{"formula": "(110) AlNi4Zr5 surface", "sg": "P4/m", "case": "terminated by ZrAl over Zr and, on the other side, terminated by Zr over Ni", "xc": "r2SCAN", "averaged surface energy E_surf [J m⁻²]": 2.16, "mean tensile surface stress averaged over in-plane directions [N/m]": 1.5}
{"formula": "FeGa3", "sg": "P4_2/mnm", "case": "point defect C_Ga, 4c site (0, 0.5, 0), most favorable growth conditions for this defect", "xc": "r²SCAN with HSE06 band edges", "remark": "further charges may be stable", "formation energy with the Fermi level at midgap [eV]": 2.58}
{"formula": "S3SeZn4", "sg": "P-43m", "case": "interstitial Zn (Zn_i) diffusion, ion charge: 2, path: the easiest", "xc": "HSE06 on a learned potential's paths", "migration energy [eV]": 0.56}
{"formula": "(010) Al3HfNiRh2Zr2 surface", "sg": "Amm2", "case": "terminated by Zr over Rh", "xc": "r2SCAN", "mean tensile surface stress (τ_11 + τ_22)/2 [N/m]": 1.7}
{"formula": "(100) A-site-ordered perovskite Cu3Fe4O12Y surface", "case": "terminated by half a layer of Fe over 2 O", "xc": "r²SCAN+U", "theoretical band gap energy at the crystal face [eV]": 0.47}
{"formula": "Ca3Ag4In2", "sg": "C2/m", "case": "(010) surface, ending in Ca3Ag4In2 over Ca3Ag4In2", "xc": "r2SCAN", "mean tensile surface stress (τ_11 + τ_22)/2 [N/m]": 0.4}
{"formula": "rutile O2Ti", "sg": "P4_2/mnm", "case": "point defect Al_Ti", "xc": "DD-RSH-CAM", "zero-phonon energy for electron capture at a centre of charge 0 [eV]": 3.07, "E_rel (e⁻ capture at q = 0) [eV]": 1.57, "average phonon energy for electron capture in charge state 0 [meV]": 60, "lower-bound estimate of the Huang–Rhys parameter S for electron trapping in charge state 0": 26.1, "classical electron capture barrier ΔE_b (initial charge 0) [eV]": 0.36, "free-to-bound emission peak (radiative electron capture, initial q = 0) [eV]": 1.50}
{"formula": "Ag2Br6Os", "sg": "R-3", "xc": "r²SCAN+rVV10", "single-layer electron affinity [eV]": 5.74, "layer thickness z_max − z_min from atomic coordinates [Å]": 2.96, "interlayer distance in the bulk crystal [Å]": 5.79, "minimum interatomic separation between neighbouring layers [Å]": 3.69}
{"formula": "K2O3Ti", "sg": "Cmcm", "case": "point defect Nb_Ti", "xc": "HSE06", "remark": "further charges may be stable", "transition level ε(+1/0) measured from the VBM [eV]": 4.01, "transition level ε(+1/0) measured down from the CBM [eV]": 1.18}
{"formula": "CdF6Sn", "sg": "R-3", "case": "point defect Sn_Cd", "xc": "r²SCAN with HSE06 band edges", "remark": "further charges may be stable", "PL band width W(300 K) for hole capture by the 0 state [eV]": 0.80}
{"formula": "(103) CeP2Ru2 surface", "sg": "I4/mmm", "case": "terminated by Ru over P", "xc": "r2SCAN", "magnetic moment within the atomic spheres of the uppermost Ce atoms [Bohr magnetons]": 0.89}
{"formula": "(010) AgF6O2SSb surface", "sg": "P2_1/c", "case": "terminated by O (out of SO) over F, O, S (out of SO), 2 F, Ag (out of AgSb), Sb (out of AgSb), 2 F, O (out of SO), F, F, F, O, S (out of SO) and 2 F", "xc": "r2SCAN", "E_SS − E_V (filled surface states) [eV]": 0.35, "mean tensile surface stress (τ_11 + τ_22)/2 [N/m]": 0.2}